1. amorphous HfO$_{2}$ with 6.7 OH/nm², tetrakis(dimethylamido)hafnium adsorbed on a full inhibitor layer of imidazole (bound by imidazole + OH* → C3H3N2* + H2O; 3.3 per nm²), simulation cell cross-section 1.19 nm²: transition-state theory on HSE06-D3(BJ)//r2SCAN+rVV10 (remark: not checked against measurements; one patch of a glass that a learned potential made; with estimated vibrations) Arrhenius activation energy of molecular desorption (250 °C) 1.46 eV, log10 of the rate constant of molecular desorption in s⁻¹ (150 °C) 4.3, log10 of the rate constant of molecular desorption in s⁻¹ (250 °C) 7.7, log10 of the rate constant of molecular desorption in s⁻¹ (350 °C) 9.9